First-principles data

Q: What does r2SCAN+rVV10 give for Hf₄BaS₈ (R3̄m, #166)?
A: The field gradient Vzz (Ba) is -9.64 ×10²¹ V/m², the field gradient's asymmetry (Ba) is 0.00, the quadrupole coupling size (Ba) is 55.0 MHz and the highest NQR line (Ba) is 27.5 MHz.

Q: What does r2SCAN meta-GGA give for Zr4CoAu (P4/mcc)?
A: The interband ε2 (3 eV) is 14 and the interband ε2 (5 eV) is 8.2.

Task: estimate the r2SCAN+rVV10 result for C₁₄H₁₆F₃NO₂ (P1̄, #2).
Answer: nearest neighbours (H–N) 1.04 Å, nearest neighbours (C–H) 1.08 Å, nearest neighbours (C–O) 1.24 Å, nearest neighbours (C–C) 1.33 Å and nearest neighbours (C–F) 1.34 Å

Q: What does r2SCAN meta-GGA give for yttrium molybdate (Y₂Mo₃O₁₂) (P4̄2₁m, #113)?
A: The distance to the next valence band is 0.00 eV.

As measured, CdS0.8Te0.2 (alloy, wurtzite, P63mc) has an optical gap of 2.0 eV (film, direct allowed transition, optical transmission).
Task: estimate the r2SCAN meta-GGA result for Cd₅TeS₄ (I4̄m2, #119).
Answer: r2SCAN gap without the coupling 0.94 eV

Task: estimate the r2SCAN+rVV10 result for Bi₂Au₂Ba (P2₁/m, #11).
Answer: bulk modulus 64 GPa

Task: estimate the r2SCAN+rVV10 result for K3ZnBr5 (I4/mcm).
Answer: distance to the next valence band 0.10 eV

Task: estimate the r2SCAN meta-GGA result for YEuF₅ (C2/c, #15).
Answer: net moment 1.00 μB/atom

Q: What does r2SCAN+U give for CuMn₂P₃O₁₂ (P1̄, #2)?
A: The elastic constant (C44) is 49.8 GPa, the elastic constant (C55) is 39.2 GPa, the elastic constant (C66) is 57.5 GPa, the elastic constant (C14) is 6.5 GPa, the elastic constant (C15) is -9.7 GPa and the elastic constant (C16) is 3.8 GPa.

Q: What does r2SCAN meta-GGA give for Sn₃Pd₁₂As (P4/mmm, #123)?
A: The interband ε2 (0.5 eV) is 38, the interband ε2 (0.75 eV) is 44, the interband ε2 (1 eV) is 49, the interband ε2 (1.25 eV) is 52, the interband ε2 (1.5 eV) is 50 and the interband ε2 (2 eV) is 33.

Task: estimate the r2SCAN meta-GGA result for LaCuZr2N4 (Cmcm).
Answer: gap slope with pressure -14.7 meV/GPa, calculated gap slope with log volume 2.91 eV, calculated least direct gap slope with log volume 2.00 eV and hydrostatic bulk modulus 198 GPa

Experimentally, Y2O3 (Ia-3) has a bulk modulus of 145 GPa.
Task: estimate the r2SCAN meta-GGA result for Y2O3 (P21/m).
Answer: gap slope with pressure -10.0 meV/GPa, calculated gap slope with log volume 1.50 eV, calculated least direct gap slope with log volume 1.50 eV and hydrostatic bulk modulus 150 GPa